Calculated properties

At the PBEsol level, Nb5RuSi2 (P-4m2) shows a ΔE_f of -0.5 eV/atom.
At the r2SCAN level, Rb2CuAuC4 (P4/mmm) (1 + 1 superlattice) shows a ΔE_f of 0.1 eV/atom.
According to mBEEF, ordered Sr₀.₅Ca₀.₅Ir (Pmc2₁, No. 26) (remark: doubtful: it includes the strain energy of another functional's geometry) has a ΔE_f of -0.2 eV/atom.
According to PBEsol, CsRb3Pt2Bi2Sb2 (Amm2) (1 + 1 superlattice) has a ΔE_f of -0.4 eV/atom.
According to SG4, epsilon1-Cu3Ge (Pmmn) (remark: doubtful: it includes the strain energy of another functional's geometry) has a ΔE_f of -0.1 eV/atom.
According to r2SCAN, Ru1 Ta3 (Cmcm, No. 63) has a ΔE_f of -0.3 eV/atom.
At the PBEsol level, C1 Ga1 La1 Sc1 Y1 (Pmmm, No. 47) (1 + 1 superlattice) shows a ΔE_f of -0.4 eV/atom.
According to PET-MAD-S 1.6 (machine-learned potential), VRu2Zn (P4/mmm) has a ΔE_f of -0.3 eV/atom.
At the optB88-vdW level, Al2 Co1 Ti2 (I4mm, No. 107) (remark: doubtful: it includes the strain energy of another functional's geometry) shows a ΔE_f of -0.5 eV/atom.
According to PBEsol, Ca1 Ge1 N1 (P4/nmm, No. 129) has a ΔE_f of -0.8 eV/atom.
At the PBEsol level, Ta2Si3 (C2/m) shows a ΔE_f of -0.4 eV/atom.
At the MACE-MPA-0 (machine-learned potential) level, Al6 Fe1 La2 Ru1 (P4/mmm, No. 123) (2 + 2 superlattice) shows a ΔE_f of -0.5 eV/atom.
At the mBEEF level, Ag1 Cu2 Pt1 (P2/m, No. 10) (1 + 1 superlattice) (remark: doubtful: it includes the strain energy of another functional's geometry) shows a ΔE_f of 0.0 eV/atom.
According to SG4, MgTiIrZn (F-43m) has a ΔE_f of -0.4 eV/atom.
According to PBEsol, Co1 Ge2 V1 (P4/nmm, No. 129) has a ΔE_f of -0.2 eV/atom.
According to MS1, ordered PbCdS₁.₅Se₀.₅ (R3m, No. 160) (remark: doubtful: it includes the strain energy of another functional's geometry) has a ΔE_f of -0.5 eV/atom.